## CdNi2O4 (I41/amd), start: HSE06
DFT (HSE06) results
energy gap Eg of the HSE06 starting point for one-shot GW: 1.58 eV

## Na2CoGeO4 (Pmn21), start: HSE06
DFT (HSE06) results
energy gap Eg of the HSE06 starting point for one-shot GW: 3.20 eV

## cubic nickel oxide, start: HSE06
DFT (HSE06) results
energy gap Eg of the HSE06 starting point for one-shot GW: 4.45 eV